{"formula": "ZnY₂Pd₃", "sg": "P4/mmm, tetragonal", "case": "(001) biaxial strain, ε = +2%", "xc": "PET-OMat-S (machine-learned potential)", "ΔE vs. the undeformed cell [meV/atom]": 4.666, "average in-plane stress (σxx + σyy)/2 (tensile > 0) [GPa]": 1.937}